Computed values

formula & symmetry & functional & polycrystalline longitudinal sound velocity [km/s] & vt (polycrystal) [km/s] & θD^el [K] \\
\hline
MgRhSb & F-43m & PET-OMat-S (machine-learned potential) & 4.463 & 2.199 & 269.2 \\
Mn6Co5Ge & Cmmm & r2SCAN meta-GGA & 5.463 & 3.548 & 504.4 \\